DFT results

Within PBEsol ΔSCF on r2SCAN+rVV10 geometries, an N atom (in C4H11N2, which has no bond to the surface; bonded to H and 2 C; donating an H bond to O; N-C 1.32 to 1.46 Å) of reacted N,N'-dimethylacetamidine (turned into C4H11N2 (with H from the slab, with no bond to the surface)) on hydroxylated α-cristobalite SiO2(101) (single silanols, 4.9 OH/nm²) (θ = 0.61 nm⁻²) (remark: not checked against measurements; other products may be lower) is found to have a core-level N 1s binding-energy shift (relative to N bonded to H and 2 C in gaseous HMe-amd) of 0.59 eV.